Calculated properties

DFT (PBEsol) predicts that Nb cluster with 5 atoms on Ru(0001) (most stable cluster geometry obtained, surface reaction not included) (remark: the same calculation in r2SCAN+rVV10 missed its lab check) has an energy gain per atom on clustering of isolated adatoms (positive if clustering is favorable) of -0.12 eV, an energy required to detach a single atom from the cluster onto the bare surface as an isolated adatom of -0.12 eV, an excess energy per atom relative to the bulk metal of 0.17 eV and a reaction energy for dissociation into adsorbed fragments of 3 and 2 atoms of -0.22 eV.
DFT (PBEsol) gives a 6-atom W cluster on Ir(111) (lowest form found, unreacted with the surface) (remark: the same calculation in r2SCAN+rVV10 missed its lab check; a larger cell may hold a lower, longer shape) an energy gain per atom on clustering of isolated adatoms (positive if clustering is favorable) of 0.45 eV, an energy required to detach a single atom from the cluster onto the bare surface as an isolated adatom of 0.69 eV, an excess energy per atom relative to the bulk metal of 1.28 eV, a binding energy per atom relative to free atoms (positive = bound) of 7.87 eV, a reaction energy for dissociation into adsorbed fragments of 4 and 2 atoms of 1.75 eV and a reaction energy for dissociation into adsorbed fragments of 3 and 3 atoms of 0.91 eV.